Calculated properties

Compound; Symmetry; System; Functional; Result
NiCu2; Fm-3m; -; vdW-DF2; E_form 0.39 eV atom⁻¹
PdAuSn8; C222; -2.25% biaxial strain in the (001) plane; r2SCAN meta-GGA; "a 6.353 angstrom; unit cell dimension b 11.43 angstrom; c 6.639 angstrom; density 8.636 g/cm^3; mean nearest-neighbour distance 2.800 angstrom; shortest Pd nearest-neighbour distance 2.782 angstrom"